Computed values

Crystal, Symmetry, System, Theory, Remark, Result
AlN(10-10) with 1 ML NH2 atop surface Al and 1 ML H atop surface N (one per site), -, "band of the Al-N stretch of NH bonded to Al and Mo (mixed with the Mo-N stretch of NH bonded to Al and Mo; one mode per cell) at the reacting site after the step N-H* + MoO2Cl2 → N-MoO2Cl* + HCl, 0.9 nm² cell", DFT-PBEsol, the product may have lower forms, vibrational frequency in the harmonic approximation 791 1/cm
single S atom on freestanding 1L h-BN with one V_B defect, -, -, HSE06-D3(BJ) on r2SCAN+rVV10 geometries, "r2SCAN+rVV10 missed the one such barrier measured; only between two bound sites, not for getting free; leaving the opening costs more; partly strain, at r2SCAN+rVV10's lattice constant", permeation barrier across the sheet relative to the landing site 2.65 eV
reaction Ni(CH2CHCH2)(Cp)* + H* → Ni(CH2CHCH2)* + CpH* on Ni/Si-terminated NiSi(111) precovered with 2.6 H per nm², -, 1.16 nm² cell, optB88-vdW//rev-vdW-DF2, "the same calculation in rev-vdW-DF2 missed its lab check on clean surfaces' barriers; the layer rearranges into a higher form than its reference, and a lower one may exist; the clean surface's value is doubtful; the clean surface was searched harder than the layer; DFT didn't follow the whole path; it binds differently on the clean surface", "change in transition-state energy from the clean surface, with both energies relative to the gas 0.28 eV"
La2Hf2O7 glass, -, "reaction Hf-O + NH3 → Hf-NH2 + H-O of one molecule with one Hf-O bond, at one 2.03 Å bond picked for a low transition state, with the attacked Hf bonded to 6 O, and the leaving O to 1 Hf and 3 La at angles of 87°, 95° and 96° to the bond", r2SCAN+rVV10, a learned potential made the glass; other bonds change too; the attacked bond doesn't fully break, ZPE correction to the reaction energy (from the gas-phase molecule and pristine glass) 0.11 eV
zinc-blende SiGe, F-43m, "interstitial Mn, an ordered alloy, charge +1, spin 2, about C3v symmetry, nucleus: Ge with 4 Si at 2.40 to 2.46 Å and 1 Mn at 2.81 Å, 2.81 Å from the atom with the most spin, mean of 3 alike", hybrid DFT (HSE06), the isotropic part lacks core polarization, a_iso(⁷³Ge) -2.63 MHz; anisotropic ⁷³Ge hyperfine coupling constant b (A∥ = a + 2b) -0.65 MHz
adsorbate-free Pd(111), -, "surface Pd atom (bonded to 9 Pd, and to Mo of the adsorbate; 0.1 Å above the adsorbate-free surface's top heavy atom) beside intact adsorbed MoO2Cl2, coverage 0.95 per nm²", PBEsol ΔSCF on r2SCAN+rVV10 geometries, "its lab check passed, but had no case like this; at best metastable, as a reacted form is lower", BE(Pd 3d5/2) relative to the Fermi edge with single-line experimental calibration 335.63 eV; palladium 3d5/2 core-electron binding energy shift (ΔCEBE) from the same level in the substrate 0.54 eV
sinoite (Si2N2O), -, "pair made of a nitrogen antisite on the oxygen site and aluminum at the silicon position, charge 0, spin 1, about C1 symmetry, nucleus: N with 2 Si at 1.69 Å and 1 Al at 1.79 Å, 2.89 Å from the atom with the most spin, mean of 2 alike", hybrid DFT (HSE06), -, isotropic hyperfine parameter A_iso of ¹⁴N 3.40 MHz; ¹⁴N anisotropic hyperfine constant b (A∥ = a + 2b) 1.50 MHz; net unpaired spin inside the atomic Voronoi polyhedron 0.051 electrons; integrated s spin density inside the atomic PAW sphere 0.003 electrons; integrated p spin density inside the atomic PAW sphere 0.037 electrons
the gas-phase oxidative addition RhCp + HF → RhHCpF, -, -, transition-state theory with Eckart tunneling on PW6B95-D3(BJ)//ωB97X-D3(BJ), "the same calculation in ωB97M-V missed its lab check on rates; needs a change of spin, so may be far slower; may be far slower at low pressure", log10 of the high-pressure-limit rate constant (cm³ molecule⁻¹ s⁻¹) for the singlet pathway at 100 °C -16.7; log10 of the high-pressure-limit rate constant (cm³ molecule⁻¹ s⁻¹) for the singlet pathway at 200 °C -15.8; log10 of the high-pressure-limit rate constant (cm³ molecule⁻¹ s⁻¹) for the singlet pathway at 300 °C -15.3; log10 of the high-pressure-limit rate constant (cm³ molecule⁻¹ s⁻¹) for the singlet pathway at 400 °C -14.8